Simulation summary

ωB97M-V/SMD//B3LYP-D4 gives HF<sub>2</sub>⁻-mediated In–O bond scission in the In<sub>2</sub>O<sub>3</sub> model cluster In(OH)<sub>2</sub>(H<sub>2</sub>O)-OIn(OH)<sub>2</sub>(H<sub>2</sub>O) in water (3 additional explicit waters, etchant concentration 1 mol/L, via initial coordination of the entering group to the metal) (remark: this method missed its lab check; includes the metal's uptake of water; the metal may hold too few waters; forms with a further bridge, which can be much lower, were left out) an electronic energy of the product complex relative to the separated reactants of -132.4 kJ/mol.
ωB97M-V/SMD//B3LYP-D4 predicts that the aqueous cleavage of the Si-N bond of Si(OH)3-NHSiH3 (a cluster model of silicon nitride) by water (helped by NH4⁺) (associative pathway, 3 additional explicit waters, etchant concentration 1 mol/L) (remark: this method missed its lab check) has an electronic energy of the product complex relative to the separated reactants of -75.9 kJ/mol.
ωB97M-V/SMD//B3LYP-D4 predicts that the aqueous cleavage of the Hf-O bond of Hf(OH)3-OTi(OH)3 (a cluster model of doped or mixed HfO2) by HF (3 additional explicit waters, etchant concentration 1 mol/L, via initial coordination of the entering group to the metal) (remark: this method missed its lab check; includes the metal's uptake of water; the metal may hold too few waters; forms with a further bridge, which can be much lower, were left out) has an electronic energy of the product complex relative to the separated reactants of -143.2 kJ/mol.
ωB97M-V/SMD//B3LYP-D4 predicts that acid hydrolysis of the Si–N bond in SiH(NH<sub>2</sub>)<sub>2</sub>-NHSiH<sub>3</sub> (a cluster model of H-rich nitride or polysilazane) by H<sub>3</sub>O⁺ in aqueous solution (associative pathway, 3 additional explicit waters, etchant concentration 1 mol/L) (remark: this method missed its lab check) has an electronic energy of the product complex relative to the separated reactants of -189.6 kJ/mol.